LAK on r²SCAN geometries gives an H atom (neighbours Zn at 1.78 Å (which has 4 O), Zn at 1.80 Å (4 O); nearest O at 2.46 and 2.51 Å) with the most spin in its sphere at interstitial H (charge 0; as H on metal; nearest metals Zn at 1.8 Å, Zn at 1.8 Å, Zn at 2.5 Å, Zn at 2.6 Å and Ga at 2.8 Å) in low-density a-InGaZnO4 (ρ = 5.53 g/cm³) (remark: a learned potential made the glass; the structure isn't a minimum in HSE06; this form is never the stable one in HSE06) a ¹H isotropic hyperfine coupling constant of 727 MHz, a ¹H hyperfine coupling tensor principal component (smallest in magnitude) of 725 MHz, a principal value of A(¹H) with the second-largest magnitude of 727 MHz and a principal hyperfine parameter A_ii of ¹H (largest in magnitude) of 728 MHz.